compound & space group & case & theory & result \\
\hline
tungstenite (tungsten disulphide) & P63/mmc & C_{S}–C_{S}, 2H polytype, at the measured lattice, charge -1, D3h symmetry & PBEsol & bond length C-C (at the defect) 1.733 Å \\
cubic diamond (carbon) & - & C_{i}–Si_{C}, charge +1, C1 but nearly Cs symmetry & PBEsol at r²SCAN's lattice & bond length C-C (the shortest at the defect) 1.303 Å \\